Calculated properties

hexagonal YAg6Al4 (space group No. 187), In_Ag center (11-fold site), 1 out of 18; PET-OMAD-S (machine-learned potential); substitutional energy: 0.43 eV
monoclinic BaAu3Ge (space group No. 12), Al_Ge center, 1 out of 6; DFT-HSE06; substitutional energy: -0.48 eV
tetragonal Zr2GaSb3 (space group No. 115), W_Zr center, 1 out of 8; DFT-PBEsol; substitutional energy: 2.64 eV
monoclinic CsHF (space group No. 12), Ba_Cs center, 1 out of 8; DFT-r2SCAN (remark: doubtful); substitutional energy: -0.64 eV
monoclinic Sn3GeSSe7 (space group No. 8), Sb_Se center (site 6 of 7), 1 out of 21; r2SCAN+D3(BJ)-ATM; substitutional energy: 1.90 eV
ZrGe2N4 (space group R3m), Sn substituting for Ge (3-fold site), 1 in 8; DFT-HSE06 (remark: doubtful: it includes the strain energy of another functional's geometry); substitutional energy: 0.26 eV
orthorhombic beryllium silicon nitride (space group No. 33), Pt_Be center, 1 out of 8; MACE-MPA-0 (machine-learned potential); substitutional energy: 6.37 eV
chalcopyrite AgAlS2 (space group I-42d), Rh substituting for Al, 1 in 8; DFT-r2SCAN; substitutional energy: 4.03 eV
Heusler MnCo2Si (space group Fm-3m), Be substituting for Co, 1 in 16; DFT-PBEsol; substitutional energy: 0.87 eV
Rb2Ag2ZrSe2Te2 (space group C2), K substituting for Rb, 1 in 8; DFT-PBEsol (remark: doubtful: it includes the strain energy of another functional's geometry); substitutional energy: 0.09 eV
delafossite AgInO2 (space group R-3m), Ca substituting for In, 1 in 7; DFT (LDA) (remark: doubtful: it includes the strain energy of another functional's geometry); substitutional energy: -1.93 eV
Sc2H2ClBr3 (space group P3m1), S substituting for Br (site 3 of 3), 1 in 12; rVV10; substitutional energy: 2.05 eV